Calculated properties

When a free-standing rutile (P42/mnm) TiO2(001) slab with 10 cation layers (2×2 supercell, 8 HF adsorbed on each surface per 84 Å² cell) is calculated with one-shot HSE06 on r²SCAN+rVV10 orbitals and geometries (remark: not checked against measurements; these methods wrongly put other TiO2 phases below rutile), the energy relative to bulk rutile (P42/mnm) and isolated HF at 0 K is -247.0 meV per cation.